Calculated properties

Crystal & Space group & System & Method & Remark & Result \\
\hline
one NH3 molecule on free-standing graphene with a six-atom hole (one ring) whose 6 rim atoms are replaced by O & - & - & r2SCAN+rVV10 & - & ΔZPE at the permeation transition state relative to the gas phase 0.092 eV \\
single Ag adatom on suspended graphene with one C vacancy, biaxially stretched by 4% & - & where the adatom comes to rest & r2SCAN+rVV10 & the spin state depends on the k-mesh & Hirshfeld spin moment of Ag 0.17 μB; total spin moment M$_{tot}$ 1 μB \\
hydroxylated anatase TiO2(001), with 4.7 terminal OH per nm², after adsorbing 3.1 HF per nm² & - & removal of one surface atom as H2O(g), 1.28 nm² cell & r2SCAN+rVV10 & not checked against measurements; an upper bound & ΔE$_{rem}$ (minimum over sites found, any ligands supplied by the surface) 0.90 eV \\
gas-phase dissociative electron attachment e⁻ + Te(OH)(OiPr) → Te(OiPr) + OH⁻ & - & - & CCSD(T)//ωB97X-D3(BJ) & not checked against measurements & thermodynamic threshold (T = 0 K) 1.13 eV \\
Pca2₁ HfO$_{2}$ with Zr on 25% of cation sites, the dopants filling neighbouring cation planes one after another along b & - & uniform P → −P switching, polar ↔ spacer layer conversion, unstressed Hf$_{24}$Zr$_{8}$O$_{64}$ cell & r2SCAN+rVV10 & another path to the same state is lower & transition-state volume per cation 35.46 Å3; calculated VBM–CBM gap (at the transition state) 5.33 eV \\
reaction Ir(Cp)* → Ir* + (Cp)* on Si-terminated IrSi(011) (axes b < a < c) & - & - & rev-vdW-DF2 & this method puts whole depositions too far uphill & energy of reaction with all species adsorbed separately 1.33 eV \\
*CH$_{3}$CNHCH$_{2}$ → *CH$_{3}$CNHCH + *H over Ir(111) & - & - & rev-vdW-DF2 & this method missed its lab check & E$_{a}$ from the adsorbed reactant 0.49 eV \\
the gas-phase ion-pair formation e⁻ + RuHCl3 → RuCl3⁺ + H⁻ + e⁻ & - & - & ωB97M-V//ωB97X-D3(BJ) & not checked against measurements; a ground state's spin is unsure & thermodynamic threshold (T = 0 K) 11.27 eV \\
amorphous SiO$_{2}$ surface at a coverage of 4.1 OH per nm² & - & Si atom (in C5H15N2Si; bonded to 2 N and C, and to O of the surface) of the adsorbed product of the step O-H* + SiMe2(NMe2)2 → O-SiMe(NMe2)2* + CH4, coverage 0.69 × 10¹⁴ cm⁻² & PBEsol ΔSCF on r2SCAN+rVV10 geometries & its lab check passed, but had no case like this; one small patch, and a learned potential made the glass; the surface is metastable, as it has a lower form; the product may have lower forms & Si 2p3/2 binding energy (referenced to the vacuum level of the adsorbate-free surface, calibrated to one measured line) 106.92 eV; XPS chemical shift of Si 2p3/2 from the substrate component -1.67 eV \\
beta-Si$_{3}$N$_{4}$ (0001) (clean surface) & - & C atom (in C4H11NSi; bonded to 2 H and Si, and to Si of the surface) of reacted SiMe3(NMe2) (split into C4H11NSi (on N and Si), H (on N) and CH3 (on Si)), coverage 0.67 × 10¹⁴ cm⁻² & r2SCAN+rVV10 & the surface is metastable, as it has a lower form; other products may be lower & minimum bond distance r$_{min}$(C–H) 1.09 Å; C-H bond length (max) 1.10 Å; d(C–Si) 1.95 Å; C–Si(surf) bond length 1.92 Å; height h above the top non-H atom of the adsorbate-free slab 1.2 Å \\
amorphous Al2O3 on amorphous InGaZnO4 & - & O atom (bonded to 3 Al at 1.78 to 1.84 Å; 2.4 Å from the defect's centre; 5.3 Å into the amorphous Al2O3 from the interface) at an O vacancy (charge 0; 5.1 Å into the amorphous Al2O3 from the interface) in a stack & HSE06 ΔSCF & atoms' shifts narrowly missed their lab check; one small model of the interface & O 1s core-level shift (CLS) referenced to the same atom in the defect-free cell 0.00 eV \\
aqueous oxidation of the Si-Si bond of SiH2(OH)-SiH2PH2 (a cluster model of phosphorus-doped silicon) by peracetic acid & - & explicit solvation by 3 extra waters, 1 molar etchant, oxidation in more than one elementary step & PBE0-D3(BJ)/SMD//B3LYP-D4 & this method missed its lab check; in ωB97M-V/SMD it lies below a neighboring minimum, so is no barrier from that side & free energy of TS1 with respect to the isolated reactants at 25 °C (Si–O formation with 2 H transfers) 68.6 kJ mol⁻¹ \\
low-density a-InGaZnO$_{4}$ containing one V_O, ρ = 5.24 g cm⁻³ & - & site mean & HSE06 (relaxed in HSE06) & a learned potential made the glass; not checked against measurements & E$_{m}$,min for one vacancy hop, q = +2 0.71 eV \\
otherwise H-terminated Si(001)-(2×1) & - & reaction GeH4(g) → GeH3* + H* (dissociative adsorption) at the two atoms of one dimer (bare Ge and bare Ge), surface cell area 2.36 nm² & HSE06-D3(BJ)//r2SCAN+rVV10 & r2SCAN+rVV10 missed its lab check on barriers & surface reaction barrier from the adsorbed reactant, E$_{act}$ 0.59 eV; E$_{TS}$ − E(separated reactants) 0.16 eV; reverse barrier 2.21 eV; E$_{a}$,overall (largest energy increase from any state to a later one) 0.59 eV \\
P adatom on the Si-terminated (10-12) surface of NbSi$_{2}$ & - & - & RPBE//rev-vdW-DF2 & the same calculation in rev-vdW-DF2 missed its lab check & energy of formation from PH$_{3}$(g) and H$_{2}$(g) -1.12 eV \\
amorphous In-Ga-Zn oxide (In:Ga:Zn = 1:3:6) & - & Ga atom (neighbours O at 1.81, 1.84 and 1.90 Å; nearest metal Ga at 2.73 Å; 1.64 Å from the defect) with the most spin in its sphere at an O vacancy (charge +1; the missing O was bonded to 2 Ga and 1 Zn; nearest metals Ga at 1.6 Å, Ga at 1.8 Å, Zn at 2.5 Å, Ga at 3.4 Å and Zn at 3.5 Å) & r2SCAN & a learned potential made the glass; this form is never the stable one in HSE06 & s-orbital spin population in the atom's PAW sphere 0.050 electrons; p-electron spin moment of the atom within its PAW sphere 0.088 electrons; d component of the site-projected spin magnetisation (PAW sphere) 0.013 electrons \\
monoclinic HfO$_{2}$ & #14 & baddeleyite-type, a < b < c setting, β = 100°, hydrostatic tensile loading & r2SCAN & - & three times the bulk modulus (3B) 589 GPa \\
bare Ru(0001) & - & reaction Ru(dmpd)2 → C14H21Ru* + H* (by C-H scission; Ru(dmpd)2 = bis(2,4-dimethylpentadienyl)ruthenium) at a full inhibitor layer of aniline (bound by aniline → C6H6N* + ½ H2; 1.9 per nm²), less one molecule per cell,, 1.57 nm² cell, gas at 10 Pa & transition-state theory on rev-vdW-DF2//r2SCAN+rVV10 & not checked against measurements; with estimated vibrations & Arrhenius parameter E$_{a}$ for the rate constant from the adsorbed state at 250 °C 0.03 eV; log10 of the rate constant from the adsorbed state in s⁻¹ at 250 °C 12.8; lg(k$_{rev}$/s⁻¹), T = 250 °C 6.1; log10 of the reaction probability per impingement at T = 250 °C 0.0 \\
amorphous Si$_{3}$N$_{4}$ with one added Li atom & - & ε$_{F}$ = E$_{g}$/2, referenced to the VBM & PBEsol on r2SCAN geometries & not checked against measurements; a learned potential made the glass; the guest binds to a flaw of the glass in some cells & thermodynamically stable charge state 1 e \\
gas-phase negative ion formation via e⁻ + TaCl(NH$_{2}$) → Ta(NH$_{2}$) + Cl⁻ & - & - & CCSD(T)//ωB97X-D3(BJ) & not checked against measurements; a ground state's spin is unsure & thermodynamic threshold (T = 0 K) 1.43 eV \\
monoclinic ZrO2 & P21/c & Al on Zr's site, charge 0, spin 1/2, about C1 symmetry, nucleus: Al with 6 O at 1.86 to 2.11 Å, part of the defect, 2.11 Å from the atom with the most spin & HSE06 & a lower, rearranged state exists; the isotropic part lacks core polarization & ²⁷Al isotropic hyperfine coupling constant -15.2 MHz; axial hyperfine coupling constant b of ²⁷Al with A∥ = a + 2b 0.86 MHz \\
amorphous In-Ga-Zn oxide (In:Ga:Zn = 1:2:1) & - & O atom (neighbours Ga at 1.89 Å (which has 4 O), Zn at 1.95 Å (4 O), Zn at 1.99 Å (4 O); 2.45 Å from the defect) with the most spin in its sphere at interstitial H (charge 0; as H on metal; nearest metals Zn at 1.6 Å, Ga at 2.6 Å, Zn at 3.2 Å, Ga at 3.4 Å and In at 3.4 Å) & r2SCAN & a learned potential made the glass; the structure isn't a minimum in HSE06; this form is never the stable one in HSE06 & s-orbital spin population in the atom's PAW sphere 0.009 electrons; p-electron spin moment of the atom within its PAW sphere 0.238 electrons \\
amorphous InGaZnO$_{4}$ with one added Li atom & - & charge state +1, averaged over cells & DD-PBE0 on r2SCAN geometries & not checked against measurements; a learned potential made the glass & migration energy barrier to a distance of 10 Å, referenced to the lowest site 1.58 eV \\
the reaction CH2CHCO* → CH2CCO* + H* on Rh(111) & - & - & harmonic transition-state theory on rev-vdW-DF2 & this method missed its lab check on barriers & log10 k$_{f}$(200 °C) in s⁻¹ 6.4; log10 k$_{f}$(300 °C) in s⁻¹ 7.7; log10 k$_{f}$(400 °C) in s⁻¹ 8.7; lg(k$_{rev}$/s⁻¹) at 300 °C, site-normalised, unit coverages 7.5 \\
SiH$_{4}$ on a Si(100)-(2×1) slab whose dimer atoms each carry one Cl & - & not dissociated, surface concentration 0.85E14 cm-2 & RPA@PBEsol//r2SCAN+rVV10 & not checked against measurements & electronic adsorption energy ΔE$_{ads}$, exothermic negative -0.11 eV \\
lone Ti ad-atom on Pt(111) & - & - & RPBE & the same calculation in r2SCAN+rVV10 missed its lab check on metal adatoms & atomic adsorption energy with respect to the isolated atom (negative means binding) -6.320 eV \\
Si dangling orbital (•Si≡Ge2O) in the near-interface region of HfO$_{2}$/SiO$_{2}$ on (001)-oriented Si$_{0.75}$Ge$_{0.25}$ strained to the Si lattice & - & 0.4 Å into the Si0.75Ge0.25 from interface 4, the lower (001) face of Si0.75Ge0.25 against SiO2, total charge +1, reaction: Si-H → bare Si + H in a nearby bond & r2SCAN & one path at one site in one model; the bonds that change differ from those named; only H's modes are counted; the same calculation in HSE06 missed its lab check & ΔE$_{ZPE}$‡ (forward, H) -0.074 eV; zero-point energy contribution to the forward reaction barrier for deuterium -0.053 eV; zero-point vibrational energy correction to the reverse activation barrier, ordinary hydrogen (¹H) -0.081 eV; zero-point energy correction to the reverse barrier for deuterium -0.057 eV; ΔE$_{ZPE}$ (reaction, H) 0.006 eV; zero-point vibrational energy (ZPVE) correction to the energy of reaction, deuterium case 0.004 eV \\
amorphous In-Ga oxide (In:Ga = 1:1) & - & O atom (bonded to 2 In and 1 Ga; 3.16 Å from the defect) at interstitial H (charge -1; as H on metal; nearest metals In at 1.8 Å, Ga at 2.7 Å, In at 2.8 Å, Ga at 2.9 Å and Ga at 3.1 Å) & LAK on r2SCAN geometries & such values missed their lab check; a learned potential made the glass; usually not the lowest form at this charge & ¹⁷O quadrupolar coupling constant C_Q 4.81 MHz \\
Σ7 (21-30) twin boundary in WC-type WC & - & - & PBEsol + Landauer transport & the same calculation in r2SCAN missed its lab check on pure metals' clean boundaries & area-normalized resistance 12.5 fΩ m²; mean electron reflection probability 78.9 %; Landauer G/A 0.06325 ×10¹⁵ S/m² \\
gaseous Sc(SH)⁻ & - & doublet, anion of: (sulfanyl)scandium & ωB97X-D3(BJ) & - & zero point energy (ZPE) 0.211 eV \\
first TS of the aqueous GaCl$_{2}$(H$_{2}$O)-SbH$_{2}$ + HCl reaction (Ga-Sb bond breaking, cluster model of GaSb) & - & 3 further explicit waters, etchant at 1 mol/L, its parts already together, a path on which the metal first binds the new group; at this point: Ga-Cl forms and Ga-O breaks & ωB97M-V/SMD//B3LYP-D4 & - & WBI of the Ga–Sb bond to the leaving group 0.99; intrinsic atomic orbital (IAO) charge on the Ga center 0.56 e; q$_{IAO}$(leaving Sb) 0.20 e; WBI(Ga–Cl, forming) 0.27 \\
F-atom loss on electron ionization of gaseous RuF(CO) (products: Ru(CO)⁺ + F + 2 e⁻) & - & - & ωB97M-V//ωB97X-D3(BJ) & not checked against measurements & thermodynamic threshold (T = 0 K) 11.72 eV \\